First-principles data

| crystal | case | functional | remark | result |
|---|---|---|---|---|
| hydroxylated (-111) face of monoclinic-phase HfO2 bearing 2.3 terminal and 2.3 bridging OH groups per square nanometer | surface Hf atom (bonded to 6 O, and to N of the adsorbate; 1.7 Å below the adsorbate-free surface's top heavy atom; one of 2 alike) beside intact adsorbed Hf(NEtMe)4, surface coverage 0.76 nm⁻² | r²SCAN ΔSCF on r²SCAN+rVV10 geometries | its lab check passed, but had no case like this; less sure for a transition metal in a compound | ΔBE(Hf 4f7/2) vs. the substrate peak -0.05 eV; Hf 4f7/2 core-level shift excluding final-state screening, relative to the same line of the substrate -0.01 eV; Hf 4f7/2 core-level shift from the substrate line (final-state part only) -0.04 eV |
| dehydrated amorphous SiO2 with strained, exposed Si sites and 1.4 free OH/nm² | Hf atom (in HfI4; bonded to 4 I, and to O of the surface) of reacted HfI4 (inserted into a surface Si-O bond), surface coverage 0.69 nm⁻² | HSE06 ΔSCF on r²SCAN+rVV10 geometries | not checked against measurements; one small patch, and a learned potential made the glass; the surface is metastable, as it has a lower form; other products may be lower; less sure for a transition metal in a compound | Hf 4f7/2 XPS peak shift in binding energy, referenced to Hf with 4 bonded I neighbours in HfI4 vapour -0.56 eV |